crystal, functional, remark, result
monolayer WSeTe stacked on monolayer PtO2, r2SCAN+rVV10 with HSE06 band edges, "unreliable, as it has next to no gap; this method failed a lab check: barrier for holes", hole barrier from the lower sheet into the upper -3.22 eV
"P63/mmc Mg(0001) on P63/mmc CuScO2(11-20), fit 3", r2SCAN+rVV10, -, shortest distance across 2.07 Å; interface dipole 1.44 eV
Fm-3m Ag(111) on Aea2 Si2CN4(100), r2SCAN+rVV10, -, shortest distance across 2.30 Å; interface dipole -0.773 eV
monolayer MoxW1−xSe2 (x = 0.5) stacked on monolayer MoSeS, HSE06 with r2SCAN's spin-orbit shift, -, calculated lower sheet's gap 1.94 eV; calculated upper sheet's gap 1.76 eV
"P4/mmm K2PtCl4(111) on Fd-3m Si(110), fit 2", r2SCAN+rVV10 with HSE06 band edges, -, valence offset (film less substrate) -1.77 eV; conduction offset (film less substrate) 0.181 eV
"I4/mmm Ba2SnO4(001) on Fd-3m Ge(110), fit 3", r2SCAN+rVV10, -, work of separation 0.687 J/m²; shortest distance across 1.82 Å; interface dipole -2.49 eV
"Si0.6875Ge0.1875Sn0.125/Si1−xGex (x = 0.8125) heterojunction, pseudomorphic on Ge(110)", HSE06 with spin–orbit coupling, -, electron barrier from the first layer into the second 0.185 eV; hole barrier from the first layer into the second -0.208 eV; calculated first layer's gap 0.827 eV; calculated second layer's gap 0.804 eV
film of CrBr3(0001) [R-3] on NiBr2(0001) [R-3m], r2SCAN+rVV10, -, work of separation 0.238 J/m²; shortest distance across 3.78 Å; interface dipole 0.0124 eV
P-3m1 Ac2O3(01-11) on C2/m As2Te3(001), r2SCAN+rVV10 with HSE06 band edges, -, valence offset (film less substrate) -1.22 eV; conduction offset (film less substrate) 3.00 eV
interface between Hf3Tl and a-ZrO2, r2SCAN with HSE06 band edges, a learned potential made the glass; doubtful, hole barrier 4.17 eV
film of TiN(100) [Fm-3m] on MoSe2(0001) [P63/mmc], r2SCAN+rVV10, this method failed a lab check: work of separation, work of separation 0.790 J/m²
Ca(001) on Al-ended V2AlC(0001) (211 MAX structure), r2SCAN+rVV10, -, work of separation 1.60 J/m²; work of adhesion (at most twice the metal's surface energy) 1.10 J/m²; contact angle 0 degrees; spacing 2.64 Å
HfMo2(110) [Fd-3m] contact on NaO(10-10) [P-62m], r2SCAN+rVV10 with HSE06 band edges, this method failed a lab check: a barrier's change between two metals on one substrate, electron barrier 2.05 eV; hole barrier 1.93 eV
Fm-3m NbN(100) on I4/mcm CsN3(112), r2SCAN+rVV10, -, shortest distance across 2.35 Å; interface dipole 2.14 eV
"ZrSe3(001) [P21/m]/Si2N2O(100) [Cmc21], lattice match 2", r2SCAN+rVV10 with HSE06 band edges, -, valence offset (film less substrate) 1.95 eV; conduction offset (film less substrate) -3.76 eV
film of Co2FeGa(111) [Fm-3m] on BN(0001) [P63/mmc], r2SCAN+rVV10, -, shortest distance across 2.15 Å; interface dipole 1.09 eV